First-principles data

Task: estimate the r²SCAN result for GeS$_{2}$ (#122).
Answer: density 3.13 g/cm³, energy above competing phases 7 meV/atom and cohesive energy 3.66 eV/atom
In the lab, GeS2 (orthorhombic, Fdd2) shows a density of 2.94 g/cm³ (287 K). In the lab, GeS2 (phase not stated) shows a cohesive energy of 3.63 eV per atom (heats of formation).

Task: estimate the r²SCAN+rVV10 result for Fe$_{5}$W$_{2}$Ta$_{3}$Li$_{3}$Ge$_{5}$ (#5).
Answer: density 11.07 g/cm³, energy above competing phases 131 meV/atom and cohesive energy 5.21 eV/atom

Task: estimate the r²SCAN result for rutile HfO$_{2}$.
Answer: density 9.27 g/cm³, energy above competing phases 41 meV/atom and cohesive energy 7.78 eV/atom
In the lab, HfO2 (monoclinic, P21/c) shows a cohesive energy of 7.81 eV per atom (atomization enthalpy at 298 K, thermochemical cycle). In the lab, HfO2 (phase not stated) shows a density of 10.2 g/cm³.

Q: What does GGA-PBEsol give for TaZr$_{6}$HfN$_{8}$ (#225)?
A: The density is 9.15 g/cm³, the energy above competing phases is 47 meV/atom and the states at Fermi level is 0.31 per eV per atom.

Task: estimate the r²SCAN result for Ga$_{5}$Cu$_{3}$La$_{2}$ (#99).
Answer: density 7.25 g/cm³, energy above competing phases 33 meV/atom, cohesive energy 3.90 eV/atom and states at Fermi level 0.42 per eV per atom

Task: estimate the r²SCAN result for MgSi$_{3}$C$_{2}$N$_{2}$ (#31).
Answer: density 3.20 g/cm³, energy above competing phases 118 meV/atom and cohesive energy 5.78 eV/atom

Q: What does r²SCAN+U give for MnAc$_{2}$O$_{4}$ (#138)?
A: The density is 8.62 g/cm³ and the energy above competing phases is 36 meV/atom.

Q: What does r²SCAN give for ZnBiSrBaO$_{6}$ (#216)?
A: The density is 7.15 g/cm³, the energy above competing phases is 105 meV/atom, the cohesive energy is 4.34 eV/atom and the states at Fermi level is 0.55 per eV per atom.